K$_{2}$TiTeS$_{2}$ in No. 63
functional: r2SCAN+rVV10
energy spacing of the two uppermost valence bands: 0.30 eV

Bi3InSe6 in R3m
functional: r2SCAN+rVV10
B/G: 2.19
longitudinal wave velocity: 2.77 km/s
v$_{t}$: 1.48 km/s
average sound velocity: 1.65 km/s
T$_{D}$: 161 K
κ$_{ph}$,min: 0.34 W m-1 K-1

Ba2ScAlO5 in Cm
functional: r2SCAN shifted to the HSE06 gap
refractive index at 589 nm in a direction 6° from the a axis: 1.92
index of refraction for b-polarized light (589 nm): 1.93
index of refraction at 589 nm almost perpendicular to the ab-plane: 1.94

MgZr2Rh in P4mm
functional: r2SCAN meta-GGA
real part of the dielectric function at 633 nm: -2.2
ε$_{2}$ at 633 nm: 19

Sr$_{2}$Pt$_{3}$Si$_{5}$ in No. 72
functional: r2SCAN meta-GGA
D(E$_{F}$) with spin-orbit interaction: 0.29 per eV per atom

CsNiScS$_{3}$ in No. 11
functional: r2SCAN+rVV10
volume: 25 Å³/atom

Ca$_{2}$Rh$_{5}$InB$_{2}$ in No. 127
functional: r2SCAN meta-GGA
real part of the dielectric function at 633 nm: 0.31
ε$_{2}$ at 633 nm: 16

TiIrSn in No. 62
functional: r2SCAN meta-GGA
DOS(E$_{F}$): 0.55 per eV per atom

Mg$_{5}$Rh$_{4}$Cu in No. 123
functional: r2SCAN meta-GGA
ρλ along the worst axis: 13.2 ×10⁻¹⁶ Ω m²

C$_{13}$H$_{13}$N$_{5}$S in No. 2
functional: r2SCAN+rVV10
formation energy from the elements: 0.0 eV atom⁻¹

SrLaCu2 in R3m
functional: r2SCAN+rVV10
remark: metallic, and in good metals electrons carry most of the heat
B/G: 3.10
longitudinal wave velocity: 2.94 km/s
v$_{t}$: 1.40 km/s
average sound velocity: 1.57 km/s
T$_{D}$: 152 K
κ$_{ph}$,min: 0.34 W m-1 K-1

SrAu$_{6}$Si in No. 166
functional: r2SCAN meta-GGA
Au 5d PDOS per atom integrated over occupied states: 9.7
band center ε_5d − E$_{F}$ of occupied Au states: -4.47 eV
Si 3p PDOS per atom integrated over occupied states: 3.1
band center ε_3p − E$_{F}$ of occupied Si states: -4.30 eV